Simulation summary

Zn on Ge's site in rutile GeO2 (space group P42/mnm) was studied in r2SCAN with HSE06 band edges (remark: a further charge may be stable), where its highest stable charge equals 0.00 e and its lowest stable charge equals -2 e.
Within r2SCAN+rVV10, one CO molecule in BPSG with an atomic ratio B:P:Si = 3:2:14 (modeled as Si28B6P4O75) (lowest-energy interstitial site of one cell, centre 2.84 Å from the nearest pristine host atom, shortest nonbonded contact O···O 2.89 Å, static configuration) (remark: the glass is a bond-switching model) is found to have a Bader charge of the molecule of 0.00 e, a bond length in the molecule of 1.136 Å, a largest displacement of an atom of the glass of 0.13 Å and a strain energy of the glass of 0.02 eV.
Within PBE0-D3(BJ)/SMD//B3LYP-D4, the breaking of the Si-O bond in a cluster model of SiO2, Si(OH)2F-OSi(OH)3, on reaction with H2SO4 in the aqueous phase (3 additional explicit water molecules, 1 M preassociated etchant, associative pathway) (remark: this method missed its lab check; in ωB97M-V/SMD it lies below a neighboring minimum, so is no barrier from that side) is found to have a Gibbs energy of the first transition state relative to the separated reactants (Si-O forms and H transfer, 25 °C) of 36.8 kJ/mol.
Substitutional Be on the Ga sublattice at an anti-phase boundary on (110) in cubic gallium phosphide (GaP) (space group F-43m) (after in-plane sliding from the ideal configuration, defect charge -1, with respect to the same defect in the bulk) was studied in r2SCAN (VASP) (remark: not checked against measurements), where its site energy (0.9 Å from the fault's middle, beside 3 P and 1 Ga) equals 0.302 eV, its site energy (2.9 Å from the fault's middle, beside 4 P) equals 0.021 eV, its site energy (4.9 Å from the fault's middle, beside 4 P) equals -0.006 eV and its site energy (6.8 Å from the fault's middle, beside 4 P) equals 0.023 eV.
Within DD-r2SCAN, substitutional titanium on the silicon site in beta-silicon nitride (most favourable atomic arrangement for each defect charge) (remark: not checked against measurements) is found to have a transition level above valence band (-1/-2) of 5.97 eV, a pressure coefficient of the transition level's height above the valence band (-1/-2) of 14 meV/GPa and a pressure coefficient of the transition level's depth below the conduction band (-1/-2) of 0 meV/GPa.
the initially bare monoclinic HfO2 (-111) surface at a HBr coverage of 0.8 nm⁻² (1.31 nm² supercell) was studied in r2SCAN+rVV10 (remark: from a provisional projection), where its mean Br-Hf ICOHP (added Br bonded to 1 Hf) equals -3.39 eV and its mean Br-Hf bond order ICOBI (added Br bonded to 1 Hf) equals 0.58.
Within transition-state theory on r2SCAN+rVV10, the reaction Hf(NMe2)4 → Hf(NMe2)3* + NMe2* (Hf(NMe2)4 = tetrakis(dimethylamido)hafnium) at a full inhibitor layer of butanal (bound by butanal → C4H7O* + ½ H2; 3.8 per nm²) on clean Ru(0001) surface (A = 1.57 nm², P = 10 Pa) (remark: not checked against measurements; the inhibitors move aside, over an unknown barrier; with estimated vibrations) is found to have a log10 of the prefactor of the reaction from the adsorbed state in s⁻¹ (250 °C) of 8.6 and a log10 of the rate constant of the reaction from the adsorbed state in s⁻¹ (250 °C) of -13.0.
the gas-phase DEA reaction SiF3(SH) + e⁻ → SiF2(SH) + F⁻ was studied in CCSD(T)//ωB97X-D3(BJ) (remark: not checked against measurements), where its thermochemical threshold energy at 0 K equals 3.59 eV.